Ag3InGeO5 in P-1 by r²SCAN => ρ 7.33 g/cm^3, energy relative to the most stable decomposition products 41 meV atom⁻¹, atomization energy per atom 3.96 eV/atom
Ta2Mn3Fe in Cmcm by r²SCAN => G 117 GPa, Young's modulus 287 GPa
Ba2ZrTiO6 in Fm-3m by r²SCAN => E_f -3.50 eV/atom
hexagonal AlMo4N5 in P6_3/mmc by r²SCAN => total magnetic moment per atom 0.00 Bohr magnetons per atom
tetragonal FeTh in I4_1/amd by r²SCAN => cell volume per atom 22.5 A^3/atom
zinc-blende CdS by r²SCAN => ρ 4.73 g/cm^3, energy relative to the most stable decomposition products -414 meV atom⁻¹, atomization energy per atom 2.82 eV/atom [experiment: density 4.82 g/cm³ (cubic); CdS (P63mc): cohesive energy 2.84 eV per atom (heats of formation)]
rhombohedral CuO5Y3 in R-3 by r²SCAN => total magnetic moment per atom 0.00 Bohr magnetons per atom
hexagonal Mn3TiVZr in P6_3mc, (20-21) surface plane, NM calculation by GGA-PBEsol => surface energy 2.95 J m⁻²
YMo2N5 in Cmcm by r²SCAN => cell volume per atom 10.8 A^3/atom
orthorhombic HfZn3 in Imma, (011) surface plane by r²SCAN => surface energy 1.56 J m⁻²
Ta2VNi6Ga3 in Cmcm by r²SCAN => cell volume per atom 13.1 A^3/atom
monoclinic PtSi4Zr4 in C2/m, (001) surface plane by r²SCAN => workfunction 4.65 eV
orthorhombic CaMnO3 in Cmcm by r²SCAN => cell volume per atom 10.2 A^3/atom
tetragonal Pb2S in P4/nmm by r²SCAN+rVV10 => E_f -0.24 eV/atom
monoclinic LaO2Zn in P2_1/c by r²SCAN => total magnetic moment per atom 0.00 Bohr magnetons per atom
hexagonal Bi3InZn3 in P-62m by r²SCAN+rVV10 => E_f 0.20 eV/atom